Computed values

compound, space group, case, functional, result
Al₃Rh₂Nb, "P4/mmm, tetragonal", -, DFT-PBEsol, wavenumber of the lowest-lying optical phonon at the Brillouin zone centre (negative if imaginary) 115.3 cm^-1
Al₄CdAs₄Te, "R3m, rhombohedral", on the lattice of CdAl4P4Te, hybrid DFT (HSE06), calculated smallest direct gap 1.961 eV
scheelite VScO₄, -, -0.75% biaxial strain in the (001) plane, G0W0+BSE, exciton binding energy (lowest direct state) 0.788 eV; energy of the lowest optically active exciton 3.621 eV; index of refraction n at a wavelength of 589 nm accounting for electron-hole attraction 2.403
Cd3Sn2Se2Te3, R3m, on the lattice of Pb3Sn2Se2Te3, hybrid DFT (HSE06), calculated band gap 0.00 eV